Simulation summary

According to LAK on r2SCAN geometries, an O atom (bonded to 3 In and 1 Ga; to 2 In and 1 Ga without the defect; 2.67 Å from the defect) at interstitial H (charge -1; as H on metal; nearest metals Ga at 1.5 Å, In at 2.3 Å, In at 2.5 Å, In at 3.3 Å and Ga at 3.4 Å) in amorphous In-Ga oxide (In:Ga = 3:1) (remark: such values missed their lab check; a learned potential made the glass; usually not the lowest form at this charge; includes a lasting rearrangement of the glass) has a ¹⁷O QCC (C_Q) of -3.46 MHz. According to r2SCAN, an O atom (bonded to 2 Ga; 3.93 Å from the defect) at an O vacancy holding one H (charge -1; as H on metal; the missing O was bonded to 1 In and 2 Zn; nearest metals Zn at 1.2 Å, In at 1.9 Å, Zn at 2.1 Å, Ga at 3.1 Å and Zn at 3.7 Å) in underdense amorphous InGaZnO4 of density 5.53 g/cm³ (remark: such values missed their lab check; a learned potential made the glass; metals trap two of the electrons, and in HSE06 such forms are almost never as stable as charge +1; includes a lasting rearrangement of the glass; the sign means little, as η is near 1) has a ¹⁷O QCC (C_Q) of 5.40 MHz and an EFG tensor asymmetry of 0.97. According to LAK on r2SCAN geometries, an O atom (bonded to 1 Ga and 3 Zn; to 1 Ga and 2 Zn without the defect; 2.60 Å from the defect) at an O vacancy holding two H (charge 0; as two H on metals; the missing O was bonded to 2 Ga and 1 Zn; nearest metals Zn at 1.9 Å, Ga at 1.9 Å, Ga at 2.1 Å, Ga at 3.0 Å and Ga at 3.1 Å) in amorphous InGaZnO_x (In/Ga/Zn molar ratio 1/1/4) (remark: such values missed their lab check; a learned potential made the glass; includes a lasting rearrangement of the glass) has a ¹⁷O QCC (C_Q) of -3.63 MHz. According to HSE06 on r2SCAN geometries, an O atom (bonded to 2 Ga and 1 Zn at 1.82 to 1.96 Å) in non-crystalline Ga-Zn oxide of metal composition Ga:Zn = 5:1 (defect-free, quenched sample 1) (remark: such values missed their lab check; a learned potential made the glass) has a ¹⁷O QCC (C_Q) of 4.71 MHz. According to r2SCAN, an O atom (bonded to 2 In and 2 Zn; 2.66 Å from the defect) at interstitial H (charge +1; as a hydroxyl; nearest metals Zn at 2.4 Å, In at 2.5 Å, In at 2.6 Å, In at 2.7 Å and In at 2.7 Å) in amorphous In-Ga-Zn oxide (In:Ga:Zn = 4:1:1) (remark: such values missed their lab check; a learned potential made the glass) has a ¹⁷O QCC (C_Q) of 2.45 MHz and an EFG tensor asymmetry of 0.41. According to r2SCAN with semicore states, an O atom (bonded to 3 In at 2.11 to 2.19 Å) in amorphous InGaZnO_x (In/Ga/Zn molar ratio 5/1/3) (defect-free, quenched sample 3) (remark: such values missed their lab check; a learned potential made the glass; the sign means little, as η is near 1) has a ¹⁷O QCC (C_Q) of -3.12 MHz. According to LAK on r2SCAN geometries, an O atom (bonded to 2 In and 3 Zn; to 2 In and 2 Zn without the defect; 3.98 Å from the defect) at an O vacancy holding two H (charge +2; as one H on metal and a hydroxyl; the missing O was bonded to 1 In and 3 Zn; nearest metals Zn at 1.8 Å, In at 2.0 Å, Zn at 2.4 Å, Zn at 2.4 Å and In at 3.6 Å) in amorphous InGaZnO_x (In/Ga/Zn molar ratio 5/1/6) (remark: such values missed their lab check; a learned potential made the glass; includes a lasting rearrangement of the glass) has a ¹⁷O QCC (C_Q) of -2.75 MHz. According to HSE06 on r2SCAN geometries, an O atom (bonded to 1 In, 1 Ga and 1 Zn; 2.88 Å from the defect) at an O vacancy holding two H (charge +2; as one H on metal and a hydroxyl; the missing O was bonded to 1 In, 2 Ga and 1 Zn; nearest metals Ga at 1.7 Å, Ga at 2.2 Å, In at 2.4 Å, Zn at 2.5 Å and Zn at 3.6 Å) in amorphous In-Ga-Zn oxide (In:Ga:Zn = 1:2:1) (remark: such values missed their lab check; a learned potential made the glass; the sign means little, as η is near 1) has a ¹⁷O QCC (C_Q) of 4.91 MHz.